First-principles data

## Ga₅MgPt₄ (Cm)
r²SCAN+SOC results
calculated electronic band gap: 0.00 eV

## PtLa₂As₂ (P6₃/mmc), (10-10) face, 7.5-Å-thick slab
PBEsol results
calculated electronic band gap: 0.00 eV

## ferroelectric orthorhombic HfO₂, (110) face, 10.9-Å-thick slab
HSE06 results
calculated electronic band gap: 5.19 eV
experiment: bulk HfO2 (monoclinic, P21/c): band gap 5.7 eV

## In2Ga6Se7S (Cm), sheet, 2 layers
HSE06+D3 results
calculated electronic band gap: 2.37 eV